Ga3TlGe4Te4 in No. 8, 2D slab, 1 layer by revPBE+D3(BJ) (remark: doubtful) => electron affinity (EA) 4.26 eV
Sc3AlN4 in Pmmm by AM05 => average volume per atom 10.5 Å³/atom
CoAl (cobalt aluminide) in No. 12, (001) facet, 7.8 Å film by PET-OMat-S (machine-learned potential) => surface energy σ 1.86 J/m2
WVS4 in P-6m2, neutral S vacancy (next to 3 W), 24-atom cell, from the pure elements by DFT (LDA) (remark: doubtful: it includes the strain energy of another functional's geometry) => defect formation energy 3.74 eV
Mg2Pd3O8 in P63mc, Cu substituting for Pd, 1 in 6 by PBEsol0 (remark: doubtful) => total magnetic moment per cell 1 μ_B, maximum local spin moment 0.617 μ_B
ScAl5N6 in C2/m, (010) surface, 13.2 Å film by rev-vdW-DF2 (remark: doubtful: it includes the strain energy of another functional's geometry) => surface energy σ 3.63 J/m2
PdPt3Si2 in No. 21, silver at the palladium position, 1 in 4 by DFT-PBE => length of lattice vector a 5.612 angstrom, cell length b 6.066 angstrom, lattice parameter c 5.608 angstrom, average of the 10 shortest interatomic distances from the doping site 2.753 angstrom, volumetric strain based on volume per atom 0.997 %
Ta2TiVC4 in C2/m by PET-OMAD-S (machine-learned potential) (remark: without LO-TO splitting) => highest-frequency Γ mode without LO–TO splitting 710 1/cm
beta-tungsten diphosphide by DFT-PBE => near-Fermi-level density of states (DOS, window half-width ≈ 0.2 eV) 0.181 states/eV per atom
TiS2 in P-3m1, sheet, 2 layers by DFT (LDA) (remark: doubtful) => near-Fermi-level density of states (DOS, window half-width ≈ 0.2 eV) 0.160 states/eV per atom
CoPdGeSi in P21 by MACE-MPA-0 (machine-learned potential) => lowest zone-centre optic mode frequency (negative when imaginary) 93.02 1/cm
NiCoAs2 in No. 164 by DFT-PBEsol => average volume per atom 13.8 Å³/atom
VCsBr3 in No. 194, (11-20) facet, 11.2 Å film by DFT-PBEsol (remark: not the ground state) => net magnetization 0.59 μB per atom
Ni8Pt2PdMnFe4 in No. 42 by DFT-PBEsol => average distance between Mn and its 12 nearest neighbours 2.570 angstrom
MoAs2 in I4/mmm, (100) surface, 8.4 Å film by DFT (LDA) => work function 4.67 eV
Sb2SSeI2 in No. 11 by PBE+D3(BJ) => ΔHf -0.51 eV/atom